[PBE] Sr2HfSnO6 [I4/m] (remark: doubtful: it includes the strain energy of another functional's geometry): formation energy = -2.76 eV atom⁻¹
[SevenNet-0 (machine-learned potential)] LiBSiO4 [I-4]: formation energy = -2.61 eV atom⁻¹
[rSCAN] MoReSe4 [P-6m2] (remark: doubtful: it includes the strain energy of another functional's geometry): formation energy = -0.43 eV atom⁻¹
[r²SCAN] AgCuIn [Cm]: formation energy = 0.03 eV atom⁻¹
[PBEsol] Ti4W2CN [P-3m1] (remark: doubtful: it includes the strain energy of another functional's geometry): formation energy = -0.63 eV atom⁻¹
[r²SCAN] ordered Hf1.5Ti1.5C2 [P3m1]: formation energy = -0.85 eV atom⁻¹
[MACE-MPA-0 (machine-learned potential)] Ti3Ta3Al2C4 [P-3m1]: formation energy = -0.72 eV atom⁻¹
[r²SCAN] Y4In4AlGaN10 [Pm] (remark: doubtful: it includes the strain energy of another functional's geometry): formation energy = -0.82 eV atom⁻¹